{"formula": "BaCd2CSe", "sg": "P3m1", "case": "-1% biaxial strain in the (0001) plane, indexed on the ordered cell", "xc": "DFT-HSE06", "calculated maximum gap around the Fermi energy [eV]": 0.536, "calculated E_LUMO − E_HOMO [eV]": 0.536}
{"formula": "ThRhSi3", "sg": "I4mm", "case": "neutral vacancy on the Si sublattice (VSi) (5-fold site), 25 atoms per supercell", "xc": "DFT-PBEsol", "electronic density of states near the Fermi level (within about 0.4 eV) [states/eV per atom]": 0.434}
{"formula": "AsSbSeTe2", "sg": "R3m", "case": "2D sheet, 1 monolayer", "xc": "PBE+D3(BJ)", "VBM depth below vacuum [eV]": 4.83}
{"formula": "GeSi5N8", "sg": "Pm", "case": "Al replacing Si (AlSi) (site 4 of 5), substitution level 1/10", "xc": "PBE+D3", "remark": "doubtful: it includes the strain energy of another functional's geometry", "substitution energy E_sub [eV]": 1.38}
{"formula": "Ag6InSn", "sg": "P4/mmm", "case": "neutral antisite In on the Sn sublattice (InSn), 32-atom supercell, referenced to the pure elements", "xc": "MACE-MPA-0 (machine-learned potential)", "energy of formation [eV]": -0.15}
{"formula": "Hf4CN3", "sg": "Pm-3m", "xc": "DFT-PBE", "bulk elastic modulus [GPa]": 258}
{"formula": "orthorhombic palladium disulfide", "case": "2D sheet, 3 ML", "xc": "rev-vdW-DF2", "electron affinity χ [eV]": 4.81}
{"formula": "In3GaS6", "sg": "R3", "xc": "PET-OMat-S (machine-learned potential)", "cell volume per atom [Å^3/atom]": 21.8}
{"formula": "cupric selenide", "sg": "P4/nmm", "case": "neutral native Se interstitial (Se_i), supercell of 32 atoms, under selenium-rich conditions", "xc": "optB88-vdW", "remark": "doubtful: it includes the strain energy of another functional's geometry", "energy of formation [eV]": 1.74}
{"formula": "LiAlSi", "sg": "P4/nmm", "case": "(001) surface, 6.6 Å film", "xc": "rev-vdW-DF2", "remark": "doubtful: it includes the strain energy of another functional's geometry", "surface energy σ [J m-2]": 0.54}
{"formula": "TiSiC2", "sg": "P3m1", "xc": "DFT-PBE", "cell length a [Å]": 3.211, "unit-cell edge length c [Å]": 21.21}
{"formula": "In3P2Sb", "sg": "C222_1", "xc": "DFT-PBE", "density [g/cm3]": 4.957, "⟨dNN⟩ [Å]": 2.636, "cell length a [Å]": 6.198, "unit cell dimension b [Å]": 18.45, "unit-cell edge length c [Å]": 6.188, "average distance between Sb and its 4 nearest neighbours [Å]": 2.821}